Computed values

[r2SCAN on HSE06 geometries] diamond cubic silicon in Fd-3m, No. 227, H interstitial paired with Ag on a lattice site (H_i–Ag_Si), charge -1, spin 1/2, about Cs symmetry, nucleus: Si with 3 Si at 2.31 to 2.32 Å and 1 Ag at 2.36 Å, 4.08 Å from the atom with the most spin (remark: not fully relaxed; rough, as it's sensitive to the k-mesh; the isotropic part lacks core polarization): Fermi-contact hyperfine coupling a for silicon-29 = 10.9 MHz, axial spin-dipolar term b of the ²⁹Si A-tensor (A∥ = a_iso + 2b) = -0.62 MHz
[DD-PBE0 on HSE06 geometries] 4H-silicon carbide in P6_3mc, No. 186, H interstitial paired with a H interstitial (H_i–H_i), 4H polytype, charge -1, spin 1/2, about C1 symmetry, nucleus: Si with 4 C at 1.88 to 1.89 Å, 3.95 Å from the atom with the most spin (remark: this charge is never the stable one; the isotropic part lacks core polarization): Fermi-contact hyperfine coupling a for silicon-29 = -26.7 MHz, axial spin-dipolar term b of the ²⁹Si A-tensor (A∥ = a_iso + 2b) = -3.53 MHz
[r2SCAN on HSE06 geometries] β-Si3N4 in P63/m, C on N's site, charge 0, spin 1/2, on the N site with 3 Si at a mean 1.73 Å, about C3h symmetry, nucleus: Si with 4 N at 1.73 Å, 4.32 Å from the atom with the most spin, mean of 6 alike (remark: the isotropic part lacks core polarization): Fermi-contact hyperfine coupling a for silicon-29 = -1.03 MHz, axial spin-dipolar term b of the ²⁹Si A-tensor (A∥ = a_iso + 2b) = -0.31 MHz